## tetragonal BaMoO4(101)/hexagonal CdS(10-10) heterostructure
r²SCAN+rVV10 with HSE06 band edges results
VBO (BaMoO4 − CdS): -1.63 eV
CBO (BaMoO4 − CdS): 1.70 eV

## cubic CdS(111)A/rhombohedral ZnGeO3(0001) heterostructure
r²SCAN+rVV10 with HSE06 band edges results
VBO (CdS − ZnGeO3): 1.52 eV
CBO (CdS − ZnGeO3): -0.831 eV

## cubic KMgF3(110)/rhombohedral BiFeO3(11-20) heterostructure
r²SCAN+rVV10 with HSE06 band edges results
VBO (KMgF3 − BiFeO3): -3.64 eV
CBO (KMgF3 − BiFeO3): 2.78 eV

## rock-salt LiF(100)/rhombohedral CdCl2(0001) heterostructure
r²SCAN+rVV10 with HSE06 band edges results
VBO (LiF − CdCl2): -0.745 eV
CBO (LiF − CdCl2): 6.24 eV

## trigonal SnS2(0001)/tetragonal AuI(001) heterostructure
r²SCAN+rVV10 with HSE06 band edges results
VBO (SnS2 − AuI): -1.79 eV
CBO (SnS2 − AuI): -1.61 eV

## zinc-blende ZnTe(100)/tetragonal KGa3(112) heterostructure
r²SCAN+rVV10 with HSE06 band edges results
VBO (ZnTe − KGa3): -0.632 eV
CBO (ZnTe − KGa3): 0.883 eV

## trigonal SrMg2N2(0001)/cubic ZnSe(110) heterostructure
r²SCAN+rVV10 with HSE06 band edges results
VBO (SrMg2N2 − ZnSe): 0.962 eV
CBO (SrMg2N2 − ZnSe): 1.57 eV

## orthorhombic AlInN2(010) [wurtzite (10-10)]/orthorhombic ZnGeN2(100) heterostructure
r²SCAN+rVV10 with HSE06 band edges results
VBO (AlInN2 − ZnGeN2): 0.0800 eV
CBO (AlInN2 − ZnGeN2): -0.669 eV